Task: estimate the transition-state theory on PBEsol result for a single S atom adsorbed on W(211) (remark: the same calculation in r2SCAN+rVV10 missed its lab check on barriers).
Answer: single-path hopping rate in the most favorable direction at 25 °C 2.5e+08 s⁻¹, single-path hopping rate in the most favorable direction at 100 °C 1.9e+09 s⁻¹, single-path hopping rate in the most favorable direction at 250 °C 2e+10 s⁻¹ and single-path hopping rate in the most favorable direction at 400 °C 7.2e+10 s⁻¹

Q: What does rev-vdW-DF2 give for the reaction CH3* → CH2* + H* on Ir(211) precovered with 8.2 CH3 per nm² (1.09 nm² cell) (remark: the barrier may be too high, as the path starts above the reactants' lowest state)?
A: The dTS(C-H), breaking bond is 1.46 angstrom, the abs(ν_imag) at the TS, rigid slab is 766 1/cm, the q_ads(TS), net Bader charge is -0.13 e and the change in forward activation energy on including zero-point energy is -0.12 eV.

Q: What does r2SCAN meta-GGA give for Re (space group No. 194) (under (10-10)[-12-10] shear, all other stress components relaxed) (remark: not checked against measurements; in r2SCAN the structure is unstable, or nearly so, even before it's strained; earlier instabilities weren't tested)?
A: The engineering shear strain γm corresponding to the stress maximum is 14 %.

Task: estimate the HSE06 ΔSCF on r2SCAN geometries result for Ca on Ga's site next to interstitial Li in beta-Ga2O3 (space group C2/m) (charge 0, on the Ga site with 6 O at 1.94 to 2.07 Å, atom: O with 1 Li at 1.79 Å, 2 Ga at 1.83 to 1.95 Å and 1 Ca at 2.23 Å, 1.8 Å from the defect) (remark: such values missed their lab check).
Answer: O 1s BE shift referenced to the same crystallographic site in the pristine host -0.27 eV and O 1s BE shift referenced to the mean over O sites in the pristine host -0.50 eV

Q: What does r2SCAN on HSE06 geometries give for a C atom occupying an As lattice site adjacent to a Ga-on-As antisite defect (C_{As}–Ga_{As}) in GaAs (charge 0, spin 1/2, about Cs symmetry, nucleus: Ga with 3 Ga at 2.38 to 2.52 Å, part of the defect and with the most spin) (remark: probably depends on the cell's size)?
A: The integrated spin magnetization in the atom's Voronoi volume is 0.220 electrons.

Q: What does HSE06 at r2SCAN's lattice give for a N atom occupying an O lattice site adjacent to a Na atom occupying a Zn lattice site (N_{O}–Na_{Zn}) in ZnO (charge -1, C3v symmetry, local vibrational mode: the highest of 2, 2-fold degenerate) (remark: its lab check passed, but had no case like this)?
A: The harmonic wavenumber is 627 1/cm.

Q: What does r2SCAN meta-GGA give for the Σ3 (111)[1-10] symmetric tilt grain boundary in L12 Al3Sc (pulled perpendicular to the grain boundary at 0 K with the cross-sectional lattice fixed, 40 sites, minimum width 5.8 Å, boundaries spaced 12 Å) (remark: not checked against measurements)?
A: The change in ideal tensile strength relative to the perfect crystal pulled the same way in its primitive cell is -10.2 %.

Task: estimate the r2SCAN meta-GGA result for an Al atom occupying a Si lattice site adjacent to a F atom occupying a C lattice site (Al_{Si}–F_{C}) in 4H-SiC (4H phase, charge state +2, on the C site coordinated by 4 Si at 1.89 Å and the Si site coordinated by 4 C at 1.89 to 1.90 Å) (remark: such values missed their lab check).
Answer: Si 2p XPS binding energy shift from the pristine host (initial-state approximation, one atom 3.0 Å away from the defect center) 1.75 eV, C 1s XPS binding energy shift from the pristine host (initial-state approximation, one atom 3.1 Å away from the defect center) 0.93 eV, C 1s XPS binding energy shift from the pristine host (initial-state approximation, one atom 3.2 Å away from the defect center) 0.92 eV, initial-state C 1s core-level binding-energy shift relative to the perfect crystal (single atom 3.3 Å from the defect center, lower value of the 2 inequivalent sites at that distance) 1.11 eV, initial-state ΔEB(C 1s) w.r.t. perfect crystal (one atom at r = 3.3 Å from defect center, higher-valued of 2 site types at this r) 1.18 eV and C 1s XPS binding energy shift from the pristine host (initial-state approximation, one atom 3.4 Å away from the defect center) 1.08 eV

Task: estimate the HSE06 hybrid DFT result for a F atom occupying a N lattice site adjacent to a Mn atom occupying a Ga lattice site (F_{N}–Mn_{Ga}) in GaN (lowest-energy configuration for each charge state) (remark: not checked against measurements).
Answer: variation in defect formation energy with Fermi level at the top of the valence band, charge state +2, isotropic volume change of -1.5% 137 meV, variation in defect formation energy with Fermi level at the top of the valence band, charge state +2, isotropic volume change of +1.5% -137 meV, strain-induced shift in formation energy under -2% in-plane biaxial strain on (001), q = +2, EF = E_VBM 538 meV, strain-induced shift in formation energy under +2% in-plane biaxial strain on (001), q = +2, EF = E_VBM -289 meV, E_form(ε = -1%) − E_form(ε = 0), uniaxial σ ∥ [100], q = +2, EF = EV, lowest-energy orientation 155 meV and E_form(ε = +1%) − E_form(ε = 0), uniaxial σ ∥ [100], q = +2, EF = EV, lowest-energy orientation -44 meV

Task: estimate the r2SCAN meta-GGA result for an O atom (bonded to 2 In and 2 Zn; 3.69 Å from the defect) at interstitial H (charge +1; as a hydroxyl; nearest metals Zn at 2.4 Å, Ga at 2.4 Å, In at 2.4 Å, Zn at 2.6 Å and In at 2.7 Å) in a-InGaZnO (In:Ga:Zn = 2:1:3) (remark: not checked against measurements; a learned potential made the glass; includes a lasting rearrangement of the glass; without the cell's charged background, about 0.2 eV higher per unit of positive charge; with the core hole its sign may differ).
Answer: initial-state O 1s core-level binding energy shift relative to the O average in the defect-free film -0.39 eV and initial-state ΔBE(O 1s) vs. the same atom without the defect -0.14 eV

Q: What does r2SCAN+rVV10//rev-vdW-DF2 give for the bond-breaking step CH3CH2I* → CH3CHI* + hydrogen adatom on molybdenum (110) with a preadsorbed PF3 density of 3.6 nm⁻² (simulation cell of 1.12 nm² in the surface plane) (remark: the same calculation in rev-vdW-DF2 missed its lab check on clean surfaces' barriers; the path may rise further; any barrier to entering the layer is left out; only an estimate, as no saddle converged; further bonds break past the saddle; the top lies below the separated reactants or products)?
A: The TS energy vs. gas-phase reactant is -1.21 eV.

Task: estimate the r2SCAN with HSE06 band edges result for a Nb atom occupying a Mg lattice site (Nb_{Mg}) in ordered Mg0.25Zn0.75Se (space group No. 215) (ordered alloy, at the chemical-potential limit that minimizes the defect formation energy, μ_Nb = -0.35 eV and μ_Mg = -1.41 eV referenced to the elements) (remark: an unsure finite-size correction; not checked against measurements).
Answer: formation energy at the VBM for charge state +3 -0.91 eV

Task: estimate the DD-PBE0 on HSE06 geometries result for Al on Zr's site next to Y on Zr's site in monoclinic ZrO2 (space group P21/c) (charge -1, spin 1/2, about C1 symmetry, nucleus: Zr with 7 O at 2.05 to 2.28 Å, 6.76 Å from the atom with the most spin) (remark: this charge is never the stable one).
Answer: CQ(⁹¹Zr) -23.9 MHz and integrated spin magnetization in the atom's Voronoi volume 0.000 electrons

Q: What does r2SCAN meta-GGA give for a Ga atom (neighbours O at 1.80, 1.86 and 1.87 Å; nearest metal Zn at 2.62 Å; 2.28 Å from the defect) with the most spin in its sphere at an O vacancy holding one H (charge 0; as H on metal; the missing O was bonded to 2 Ga and 2 Zn; nearest metals Zn at 2.0 Å, Zn at 2.1 Å, Ga at 2.1 Å, Ga at 2.3 Å and Zn at 3.1 Å) in amorphous In-Ga-Zn oxide (In:Ga:Zn = 1:3:6) (remark: not checked against measurements; a learned potential made the glass; this method's Ga and In couplings were 30 to 70% too small in two measured radicals; the isotropic part lacks core polarization; this form is never the stable one in HSE06)?
A: The ⁶⁹Ga isotropic hyperfine coupling constant is 1317 MHz, the principal value of A(⁶⁹Ga) with the smallest magnitude is 1247 MHz, the principal ⁶⁹Ga HFCC (middle in magnitude) is 1251 MHz and the principal ⁶⁹Ga hyperfine coupling constant of largest magnitude is 1452 MHz.

Q: What does LAK on r2SCAN geometries give for an O atom (bonded to 2 In and 2 Zn; 3.09 Å from the defect) at an O vacancy (charge 0; the missing O was bonded to 1 In and 3 Zn; nearest metals Zn at 1.5 Å, Zn at 1.7 Å, Zn at 1.8 Å, In at 2.8 Å and In at 2.9 Å) in amorphous InZnO_x (In/Zn = 1/2) (remark: such values missed their lab check; a learned potential made the glass)?
A: The NQCC C_Q for ¹⁷O is -3.77 MHz.

Q: What does PBEsol on rescaled r2SCAN geometries give for an additional O atom in a-Ti47N33O20 (one simulation cell, highest-energy saddle on the lowest-barrier system-spanning path, near neighbours Ti 1.93, 2.00, 2.08, 2.15 Å, without ZPE) (remark: not checked against measurements; an unconverged hop may be higher; exchange with the host's own atoms wasn't searched, and may be easier; for H in metallic glasses such barriers are mostly above the measured ones; a learned potential made the glass)?
A: The per-atom activation energy of the permeation coefficient with spin-triplet O2 gas as the reference is -1.87 eV.